First-principles data

compound & symmetry & case & theory & remark & substitution energy [eV] \\
\hline
WBa2O5 & Pnma & substitutional vanadium impurity at the tungsten site, site fraction 1/4 & TM & doubtful: it includes the strain energy of another functional's geometry & 1.46 \\
Cu3Ni3S8 & R-3m & substitutional lithium impurity at the copper site (LiCu) (6-fold site), site fraction 1/6 & r2SCAN+SOC & - & -0.89 \\
MAX-phase GaTi2C & - & substitutional silver impurity at the titanium site (AgTi), site fraction 1/16 & DFT-r2SCAN & - & 4.17 \\
hexagonal TiB2 & - & substitutional bromine impurity at the boron site (BrB), site fraction 1/16 & DFT-PBEsol & - & 9.68 \\
Mo5B2P & Fmmm & substitutional carbon impurity at the boron site (CB), site fraction 1/8 & rev-vdW-DF2 & doubtful: it includes the strain energy of another functional's geometry & 1.61 \\
TaSi2C3 & Cm & substitutional scandium impurity at the tantalum site (ScTa) (site 2 of 2), site fraction 1/6 & DFT-r2SCAN & - & -1.39 \\
BiRh2MgO6 & R3 & substitutional fluorine impurity at the oxygen site (FO) (3-fold site), site fraction 1/24 & DFT-r2SCAN & - & -0.91 \\
PuH3 & P6_3/mmc & substitutional hafnium impurity at the plutonium site (HfPu), site fraction 1/6 & PET-OMat-S (machine-learned potential) & - & 0.04 \\